## CaF2 (Fm-3m), (111) surface, 6.3 Å film
DFT (PBEsol) results
electron affinity: 1.4 eV

## Cl1 Hf2 P1 S2 (No. 6), ultrathin sheet, 1 layer
PBE+D3(BJ) results
remark: doubtful
electron affinity: 5.1 eV

## CsSbF6 (R-3), (11-20) surface, 7.6 Å film
DFT (PBE) results
electron affinity: 3.8 eV

## (100) Ba1 Cd1 F1 P1 surface (No. 129), 13.1 Å film
DFT (PBE) results
electron affinity: 2.5 eV

## Bi1 Ge1 In1 Se4, ultrathin sheet
r2SCAN meta-GGA results
electron affinity: 5.0 eV

## (0001) Al1 Ga1 O3 surface (No. 148), 4.4 Å film
HSE06@PBE results
electron affinity: 2.6 eV

## (111) B6 Y1 surface (No. 221), 4.7 Å film
DFT (PBE) results
electron affinity: 4.4 eV

## (110) Li1 N3 Si2 surface (No. 36), 9.1 Å film
DFT-LDA results
electron affinity: 2.2 eV

## (010) Al1 B1 N2 surface (No. 8), 4.0 Å film
HSE06@PBE results
electron affinity: 3.2 eV

## PbSnSeTe (R3m), (11-20) surface, 4.5 Å film
DFT (PBE) results
electron affinity: 3.6 eV

## (110) cubic AlP surface, 7.7 Å film
r2SCAN meta-GGA results
electron affinity: 4.3 eV

## (010) Cd3 Hg1 Te5 Zn1 surface (No. 8), 4.5 Å film
DFT (PBEsol) results
electron affinity: 3.4 eV

## I1 K1, (001) slab, about 10 Å thick, with Cs for the outermost K
r2SCAN+D4 results
electron affinity: 0.6 eV

## HfO2 (Pbca), (001) surface, 10.1 Å film
vdW-DF-cx results
electron affinity: 3.8 eV
experiment: HfO2 (phase not stated): electron affinity = 2.5 eV

## (100) Cd1 S3 Zn2 surface (No. 119), 7.9 Å film
PBE+rVV10L results
electron affinity: 4.1 eV

## beta-Ge3N4 (P63/m), (0001) surface, 4.6 Å film
DFT (PBEsol) results
electron affinity: 5.7 eV

## S3 Ti1 (No. 11), ultrathin sheet, 1 layer
optB88-vdW results
electron affinity: 5.3 eV

## (112̄0) Ga1 In1 Sb2 surface (No. 156), 8.9 Å film
HSEsol results
electron affinity: 3.7 eV

## WSSe (R3m), sheet, 2 layers
PBE+D3(BJ) results
remark: doubtful
electron affinity: 4.7 eV

## (010) Al2 Ga1 P3 surface (No. 44), 17.4 Å film
DFT-LDA results
electron affinity: 4.5 eV

## Li2HfO3 (C2/c), (010) surface, 4.5 Å film
rSCAN results
electron affinity: 2.4 eV

## CdSiNSb (P3m1), (11-20) surface, 3.9 Å film
r2SCAN meta-GGA results
electron affinity: 3.2 eV

## (112̄0) Al1 As1 Ga1 Sb1 surface (No. 160), 4.2 Å film
HSE06@PBE results
electron affinity: 3.5 eV

## Cr1 Ge1 Te3, ultrathin sheet
DFT (PBEsol) results
electron affinity: 4.7 eV

## rhombohedral Bi₂Se₃ (No. 166), ultrathin sheet, 3 layers
r2SCAN+rVV10 results
electron affinity: 5.1 eV

## C1 Ge1, neutral C monovacancy (V_C) in a sheet, 32-atom cell
DFT (PBE) results
remark: doubtful
electron affinity: 4.1 eV

## As1 I1 Mo1 (No. 160), ultrathin sheet, 1 layer
DFT-LDA results
remark: doubtful
electron affinity: 5.5 eV

## (112̄0) As1 Ga2 Sb1 surface (No. 156), 8.3 Å film
r2SCAN+rVV10 results
electron affinity: 3.9 eV

## (0001) α-quartz SiO₂ surface (No. 152), 9.1 Å film
DFT (PBEsol) results
electron affinity: 4.8 eV
experiment: SiO2 (amorphous): electron affinity = 0.9 eV (298 K)

## (110) F1 Li2 O2 V1 surface (No. 12), 7.9 Å film
DFT (PBE) results
electron affinity: 2.7 eV

## (100) As2 Cd1 Pb2 surface (No. 36), 4.5 Å film
DFT (PBE) results
electron affinity: 3.2 eV

## Ga2 Se1 Te1 (No. 160), ultrathin sheet, 1 layer
r2SCAN+D3(BJ)-ATM results
remark: doubtful
electron affinity: 3.6 eV